First-principles data

Q: What does MACE-MPA-0 (machine-learned potential) give for Ta3TiC4 (tantalum titanium carbide) in No. 221?
A: The Voigt–Reuss–Hill shear modulus is 223.1 GPa, the Hill-averaged Young's modulus is 551.7 GPa, the elastic tensor component C11 is 715.2 GPa, the elastic tensor component C12 is 165.7 GPa, the elastic tensor component C44 is 194.1 GPa and the Hill-averaged Poisson ratio is 0.236.

Q: What does PBEsol give for InGaS3 in R32?
A: The Voigt–Reuss–Hill shear modulus is 28.01 GPa, the Hill-averaged Young's modulus is 75.84 GPa, the elastic tensor component C11 is 138.3 GPa, the elastic tensor component C12 is 79.07 GPa and the elastic tensor component C13 is 53.98 GPa.

Task: estimate the PBE result for ordered Hg0.25Zn0.75Te in No. 156.
Answer: Voigt–Reuss–Hill shear modulus 18.46 GPa, Hill-averaged Young's modulus 48.02 GPa, elastic tensor component C11 65.23 GPa, elastic tensor component C12 29.25 GPa and elastic tensor component C13 22.59 GPa

Q: What does SevenNet-0 (machine-learned potential) give for Na2CoCrO4 (sodium cobalt chromium oxide) in No. 164?
A: The Voigt–Reuss–Hill shear modulus is 37.83 GPa, the Hill-averaged Young's modulus is 98.62 GPa, the elastic tensor component C11 is 151.9 GPa, the elastic tensor component C12 is 66.68 GPa, the elastic tensor component C13 is 36.59 GPa and the elastic tensor component C33 is 169.1 GPa.